The reaction [C2H3O2]* + Zr(NMe2)4 → NMe2* + [C2H3O2]Zr(NMe2)3* (Zr(NMe2)4 = tetrakis(dimethylamido)zirconium) at a full inhibitor layer of acetic acid (bound by AcOH + OH* → C2H3O2* + H2O; 4.5 per nm²), less one molecule per cell, on hydroxylated m-ZrO₂(1̄11) with 4.5 bridging OH/nm² (in-plane cell area 1.33 nm²) was studied in rev-vdW-DF2//r2SCAN+rVV10 (remark: not checked against measurements; in the adsorbed product the ligand only bridges to the surface), where its energy of the adsorbed products relative to the separated reactants equals -0.29 eV.
Within ωB97M-V//ωB97X-D3(BJ), gaseous GaMe3(PMe3) (name: trimethyl(trimethylphosphine)gallium) (remark: not checked against measurements) is found to have a VIE of 8.60 eV and an adiabatic ionization potential of 7.49 eV.
Within RPBE, near-interface regular Hf–O bond, a-HfO₂ on a-InGa₃Zn₂O₈ (3.0 Å into the amorphous HfO2 from interface 1, total charge 0, reaction: among the atoms of Hf-O + HF, a step that breaks O-Hf, O-H, O-Hf, O-Hf, Hf-O, Hf-O and Hf-F and forms Zn-O, O-Hf, O-Hf, O-Hf, O-Hf, O-Hf, O-H, Hf-F, Hf-O, Hf-F and Hf-O) (remark: one path at one site in one model; may include a change elsewhere in the stack; not checked against measurements) is found to have an energy difference between final and initial states, E_f − E_i of 0.07 eV.
the reaction CHC(O)CHC(C)O* → CC(O)CHC(C)O* + H* on Mo(111) was studied in rev-vdW-DF2 (remark: not checked against measurements), where its ΔE of reaction with adsorbates at infinite separation equals 0.10 eV.